First-principles data

Crystal & Symmetry & Case & Functional & Remark & Result \\
\hline
β-Si$_3$N$_4$ & - & point defect Rh$_\text{Si}$, net spin 0 μB at charge +1 and 1 μB at charge 0 & DFT (r2SCAN) & such values missed their lab check & emission FWHM at 0 K for electron capture in charge state +1 0.51 eV \\
4H-SiC & P6$_3$mc & (P$_\text{C}$ + V$_\text{Si}$) complex, on the hexagonal site of Si and the quasi-cubic site of C, net spin 0 μB at charge -1 and 1 μB at charge -2, in a metastable form at charge -2 & HISS & the same atoms are lower as another defect; a lower electronic state was found; such values missed their lab check & emission FWHM at 0 K for hole capture in charge state -2 0.40 eV \\
monoclinic HfO$_2$ & P2$_1$/c & point defect Hg$_\text{Hf}$, net spin 0 μB at charge +2 and 1 μB at charge +1 & DFT (r2SCAN) & such values missed their lab check & emission FWHM at 0 K for electron capture in charge state +2 0.47 eV \\
quartz (SiO$_2$) & P3$_2$21 & point defect V$_\text{Si}$, net spin 1 μB at charge -3 and 0 μB at charge -4, in a metastable form at charge -3 & DFT (r2SCAN) & an unsure charge correction; less sure for a partly filled level; such values missed their lab check & emission FWHM at 0 K for electron capture in charge state -3 0.58 eV; emission FWHM at 0 K for hole capture in charge state -4 0.56 eV \\
Si & - & point defect B$_\text{i}$, net spin 1 μB at charge 0 and 0 μB at charge -1 & DD-r²SCAN & one charge is never the lowest (negative U); such values missed their lab check & emission FWHM at 0 K for hole capture in charge state -1 0.16 eV \\
GaN & - & point defect Ga$_\text{N}$, net spin 3 μB at charge +1 and 2 μB at charge 0 & HISS & such values missed their lab check & emission FWHM at 0 K for electron capture in charge state +1 0.42 eV; emission FWHM at 0 K for hole capture in charge state 0 0.40 eV \\
monoclinic ZrO$_2$ & - & point defect Hg$_\text{Zr}$, net spin 0 μB at charge +2 and 1 μB at charge +1 & DD-r²SCAN & such values missed their lab check & emission FWHM at 0 K for electron capture in charge state +2 0.55 eV \\